DFT results

| formula | symmetry | system | theory | remark | result |
|---|---|---|---|---|---|
| reaction Ru(chd)(CO)3* → Ru(cyclo[CH2CHCHCHCHCH])(CO)3* + H* on Al-terminated RuAl(100) precovered with 16.1 H per nm² | - | 1.61 nm² cell, chd: 1,3-cyclohexadiene | rev-vdW-DF2 | - | C-H separation at the saddle point for the dissociating bond 1.93 Å; imaginary frequency of the transition state (magnitude, rigid slab) 153 cm⁻¹; q_Bader(ads) at the TS -1.82 e; ΔE_ZPE‡ for the forward reaction -0.13 eV |
| α-aluminum(III) oxide | - | Ru incorporated on the Al sublattice (Ru_Al), charge -2, spin 1/2, about C1 symmetry, nucleus: Al with 6 O at 1.75 to 2.02 Å, 3.53 Å from the atom with the most spin | r2SCAN on HSE06 geometries | this charge is never the stable one; the isotropic part lacks core polarization | isotropic component of the aluminum-27 hyperfine interaction 6.75 MHz; axial part b of the aluminum-27 hyperfine interaction (A∥ = A_iso + 2b) 0.69 MHz |
| gaseous BMe2(Me-amd) | - | name: (N,N'-dimethylacetamidinato)dimethylborane | ωB97M-V//ωB97X-D3(BJ) | - | E(cation//cation) − E(cation//neutral) -0.31 eV |
| C2H6 adsorbed on bare rutile-phase SnO2(110) | - | not dissociated, surface concentration 0.78E14 cm-2 | r2SCAN+rVV10 | - | surface deformation energy 0.04 eV; adsorbate distortion energy 0.08 eV; interaction term of the adsorption energy, with adsorbate and surface in their deformed geometries -0.69 eV; ΔE_c,nl on adsorption (nonlocal dispersion term) -0.25 eV |
| breakdown of SiI3OCH(CH3)2 already adsorbed on Si/Ti-terminated Ti5Si3(0001) into CH3CH(CH3)O* and SiI3* | - | - | rev-vdW-DF2 | the program warned about an electronic state; it probably has a faster way to split; further bonds break past the saddle | O-Si separation at the saddle point for the dissociating bond 2.50 Å; imaginary frequency of the transition state (magnitude, rigid slab) 206 cm⁻¹; q_Bader(ads) at the TS -1.25 e; ΔE_ZPE‡ for the forward reaction -0.03 eV |
| a-InGaZnO (In:Ga:Zn = 5:1:6) | - | In atom (with a share of the trapped electrons; neighbours O at 2.08, 2.17, 2.23 and 2.39 Å; nearest metal In at 2.96 Å; 3.98 Å from the defect) at an O vacancy holding one H (charge -1; as H on metal; the missing O was bonded to 4 Zn; nearest metals Zn at 1.8 Å, Zn at 1.9 Å, Zn at 2.1 Å, Zn at 2.1 Å and Ga at 3.5 Å) | r²SCAN | such values missed their lab check, which had only other elements; a learned potential made the glass; it may ionize in a larger cell; metals trap two of the electrons, and in HSE06 such forms are almost never as stable as charge +1 | quadrupole coupling constant C_Q of ¹¹⁵In -268 MHz; quadrupolar asymmetry parameter η_Q 0.32 |
| nitrogen ingress at the stepped (321) face of molybdenum | - | weakest-bound atom of a 5.4 atoms/nm² N adlayer (3 per supercell), from its preferred adsorption site to its preferred subsurface site in the top 2.15 Å, others still adsorbed | rev-vdW-DF2 + harmonic transition-state theory | not checked against measurements; a whole plane shifted sideways, so it may depend on the slab's size; the highest saddle may be that of a move along the surface; the saddle leads to a state with another adatom moved | common logarithm of the first-order rate constant (s⁻¹) at 200 °C -5.7; common logarithm of the first-order rate constant (s⁻¹) at 300 °C -2.4; common logarithm of the first-order rate constant (s⁻¹) at 400 °C -0.1 |
| reaction 2 Ni(acac)2(g) + 7 AlI3(g) + 13/2 H2(g) → Ni2Al3(s) + 4 Al(acac)I2(g) + 13 HI(g) | - | acac: acetylacetonate | rev-vdW-DF2 | this method missed its lab check, putting depositions too far uphill | reaction energy (electronic) -0.76 eV; Gibbs free energy of reaction at 200 °C and 1 bar partial pressure of each gas -1.86 eV; Gibbs free energy of reaction at 300 °C and 1 bar partial pressure of each gas -2.04 eV; Gibbs free energy of reaction at 400 °C and 1 bar partial pressure of each gas -2.22 eV |
| a-Ga2O3 | - | Ga atom (bonded to 5 O; 3.37 Å from the defect) at interstitial H (charge -1; as a hydroxyl; nearest metals Ga at 2.5 Å, Ga at 2.6 Å, Ga at 3.1 Å, Ga at 3.1 Å and Ga at 3.2 Å) | r²SCAN | not checked against measurements; a learned potential made the glass; metals trap two of the electrons; includes a lasting rearrangement of the glass; without the cell's charged background, about 0.2 eV higher per unit of positive charge; with the core hole its sign may differ | initial-state gallium 1s core-electron binding energy minus its mean value in the film without defects 0.01 eV; initial-state ΔBE(Ga 1s) vs. the same atom without the defect -0.03 eV |
| Si2N2O | Cmc21 | vanadium (V, which isn't a vacancy) on Si's site, in its lowest form at each charge | HSE06 | the supercell may bias an open shell's anisotropy; not checked against measurements | formation energy change ΔE_form of the defect in charge state 0 for a -1.5% hydrostatic change in cell volume 83 meV; formation energy change ΔE_form of the defect in charge state 0 for a +1.5% hydrostatic change in cell volume -94 meV; formation energy at -2% (001) biaxial strain relative to the unstrained crystal, q = 0 181 meV; formation energy at +2% (001) biaxial strain relative to the unstrained crystal, q = 0 -288 meV; formation energy relative to the unstrained crystal at -1% strain under [100] uniaxial stress, defect charge 0 65 meV; formation energy relative to the unstrained crystal at +1% strain under [100] uniaxial stress, defect charge 0 -71 meV |
| amorphous Ga-Zn mixed oxide with a molar Ga-to-Zn ratio of 1:1 | - | O vacancy (charge +1; the missing O was bonded to 2 Ga and 1 Zn; nearest metals Ga at 1.6 Å, Ga at 2.0 Å, Zn at 2.4 Å, Zn at 3.1 Å and Zn at 3.2 Å) | HSE06 on r2SCAN geometries | not checked against measurements; a learned potential made the glass; this form is never the stable one in HSE06 | square root of the second central moment of the full EPR spectrum due to In, Ga and H hyperfine interactions 71.3 mT; rms width of the whole ESR spectrum from In, Ga and H hyperfine coupling with the dominant nucleus omitted 2.2 mT; effective fraction of the ~160-atom cell over which the spin is delocalised (participation ratio) 0.036 |
| m-hafnium(IV) oxide | - | Ta–Y complex (Ta_Hf–Y_Hf), charge -1, spin 1/2, about C1 symmetry, nucleus: Y with 7 O at 2.17 to 2.36 Å, part of the defect, 3.31 Å from the atom with the most spin | HSE06 | hardly checked against measurements for such a metal; the isotropic part lacks core polarization | isotropic part of the ⁸⁹Y hyperfine tensor -1.25 MHz; anisotropic ⁸⁹Y hyperfine parameter b (A∥ = a + 2b) -0.15 MHz |
| CaAg2 | Imma | single-crystalline, specularity parameter p = 0, average over crystal orientations | RPBE + a Boltzmann size-effect model | not checked against measurements; its bulk resistivity comes from a calculation that missed its lab check | line resistivity at 295 K (5 nm CD, aspect ratio 1) 41.5 μΩ cm; line resistivity at 295 K (10 nm CD, aspect ratio 1) 25.0 μΩ cm; line resistivity at 295 K (20 nm CD, aspect ratio 1) 16.6 μΩ cm; line resistivity at 295 K (50 nm CD, aspect ratio 1) 11.5 μΩ cm |
| amorphous In-Ga mixed oxide with a molar In-to-Ga ratio of 1:5 | - | O atom (bonded to 1 In and 3 Ga; 3.92 Å from the defect) at an O vacancy holding one H (charge -1; as H on metal; the missing O was bonded to 1 In and 2 Ga; nearest metals Ga at 1.7 Å, In at 1.9 Å, Ga at 2.1 Å, Ga at 3.1 Å and Ga at 3.6 Å) | r²SCAN | such values missed their lab check; a learned potential made the glass; metals trap two of the electrons, and in HSE06 such forms are almost never as stable as charge +1 | ¹⁷O quadrupolar coupling constant C_Q -2.30 MHz; quadrupolar asymmetry parameter η_Q 0.17 |
| bare anatase TiO2(101) | - | band of the Mo-O stretch of O bonded to Mo and Ti (one mode per cell) at the reacting site after the step MoO2Cl2 → MoO2Cl* + Cl*, 1.2 nm² cell | PBEsol | not checked against measurements; the product may have lower forms; rough, from few k-points | IR band intensity per simulation cell (sum over both field directions parallel to the surface) 330 km/mol |
| β-trisilicon tetranitride | P6_3/m | C–Ge complex (C_Si–Ge_Si), total magnetic moment 0 μB for q = -2 and 1 μB for q = -3, metastable configuration at q = -2 | HISS | one charge is never the lowest (negative U); one vibration describes it poorly; from an extrapolated curve; such values missed their lab check | mean number of phonons emitted (Huang–Rhys factor) on relaxing in charge state -3 from the charge -2 geometry 62 |